DFT results

When an adlayer of tmeda on Al-terminated NiAl(100) (1.0 nm² cell, tmeda: tetramethylethylenediamine) is calculated with r²SCAN+rVV10//rev-vdW-DF2 (remark: not checked against measurements), the mean adsorption energy per adsorbate (negative if bound) (1.0 per nm²) is -1.88 eV, the mean adsorption energy per adsorbate (negative if bound) (2.0 per nm²) is -1.29 eV and the mean adsorption energy per adsorbate (negative if bound) (3.0 per nm²) is -1.18 eV.